First-principles data

Calculations on the complex formed by nitrogen on the oxygen site and sulfur on the oxygen site (N$_{O}$–S$_{O}$) in monoclinic HfO$_{2}$ (O site (3 × Hf, 2.04–2.14 Å), q = +1) with r²SCAN yield a Bader charge of O (one atom 4.7 Å from the defect's centre) of -1.34 e, a Bader charge of O (one atom 5.2 Å from the defect's centre) of -1.33 e and a Bader charge of Hf (one atom 5.4 Å from the defect's centre) of 2.66 e.

Calculations on an isolated TiO$_{2}$(100) slab of 8 cation layers cleaved from bulk anatase (I41/amd) (clean surface) with r²SCAN on r²SCAN+rVV10 geometries (remark: not checked against measurements) yield a surface energy (mean of both faces) of 0.78 J/m2 and a magnitude of the difference between its faces' vacuum levels of 0.00 eV.

Calculations on a (10$\bar{1}$0)-cut slab of B4 (wurtzite, P63mc) AlN with 7 cationic layers and vacuum on both sides (clean surface) with one-shot HSE06 on r²SCAN+rVV10 orbitals and geometries (remark: this method missed its lab check; the k-mesh can miss a band edge) yield an ionisation energy (from the bulk band edge, mean of both faces) of 6.81 eV.

Calculations on the first transition state in the aqueous cleavage of the Si-N bond of Si(NH2)2F-NHSiH3 (a cluster model of silicon nitride) by F⁻ (6 further explicit waters, etchant at 1 mol/L, associative path; at this point: Si-O forms) with B3LYP-D4/C-PCM yield a Si-N distance (bond to the leaving group) of 1.716 Å, a magnitude of the imaginary frequency of 84 cm-1, a Si-O distance (forming bond) of 2.449 Å and an angle between the forming bond and the bond to the leaving group of 82 degrees.